[r²SCAN] V₄Pt (101̄1) [R3̄m], film 7.0 angstroms in thickness: surface energy = 2.94 J/m²
[r²SCAN] Hf₂VC₃ [I4/mmm]: lattice constant a = 3.197 Å, lattice constant c = 13.38 Å, density = 10.78 g/cm³, mean distance to the nearest neighbour = 2.158 Å, shortest distance between two atoms = 2.134 Å
[LDA] SnF₃ (001) [Fm3̄m], film 8.7 angstroms in thickness: ionization potential = 8.38 eV
[PET-OMat-S (machine-learned potential)] Sc2Mn2CSi2 [I4/mmm], Ti substituting for Sc, 1 in 10: substitution energy = 0.27 eV
[PBEsol] Y₃RhPd₂Ga₃ [P6̄2m]: density of states within about 0.4 eV of the Fermi level = 0.677 states/eV per atom
[HSE12s] La₂FeSnO₆ [R3̄] (remark: not the ground state; doubtful): calculated widest gap near the Fermi level = 3.684 eV
[HSE06] L12 CoPt₃, point defect Au_Pt, on 1 of 24 sublattice sites: substitution energy = 0.60 eV
[HSE06] CsBeBr₃ (010) [Cmc2₁], film 7.1 angstroms in thickness: ionization potential = 7.02 eV
[HSE06] ReAl12 [Im-3]: density of states within about 0.4 eV of the Fermi level = 0.195 states/eV per atom
[r²SCAN] Ta₆Ag₃Au [Amm2]: density of states within about 0.4 eV of the Fermi level = 0.559 states/eV per atom, shear modulus (Hill average) = 70.50 GPa, Young's modulus (Hill average) = 187.4 GPa, energy of mixing from Ta3Ag2 and Ta3Au2 in the I4/mmm structure = -6.720 meV/atom, Poisson's ratio (Hill average) = 0.329, longitudinal speed of sound in a polycrystal = 4.262 km/s
[r²SCAN] CrZn8 [I4/mmm]: density of states within about 0.4 eV of the Fermi level = 0.263 states/eV per atom, spin polarisation near the Fermi level = -0.52 %, largest spin moment on one atom = 3.568 μB
[PBEsol] Nb₂CuAl₃ (101̄0) [P6₃/mmc], film 13.3 angstroms in thickness: work function = 4.25 eV
[r²SCAN-L] Ta₂CrB₂ [P4/mbm], point defect Ga_B, on 1 of 12 sublattice sites (remark: doubtful: it includes the strain energy of another functional's geometry): substitution energy = 2.86 eV
[HISS] BaCu₄As₂ (101̄0) [R3̄m], film 6.0 angstroms in thickness: density of states within about 0.2 eV of the Fermi level = 0.243 states/eV per atom
[PET-MAD-S 1.6 (machine-learned potential)] coloradoite (mercury telluride), point defect P_Te, on 1 of 16 sublattice sites: substitution energy = 1.07 eV
[r²SCAN+rVV10] Y2SSeH2 [P-3m1], (11-20) surface, 7.5 Å film: ionization potential = 5.38 eV